DFT results

Q: What does PBEsol on r2SCAN+rVV10 geometries give for an unsupported 6-cation-layer (100) slab cleaved from ferroelectric o-ZrO2 (Pca21) (polar c axis, coverage of 3 H2O per 26 Å² on each face) (remark: the same calculation in r2SCAN+rVV10 missed its lab check)?
A: The E_surf (mean of both faces, relative to the crystal and free H2O at 0 K) is -0.55 J/m2 and the adsorption energy per H2O relative to the bare film (negative if favorable) is -1.074 eV.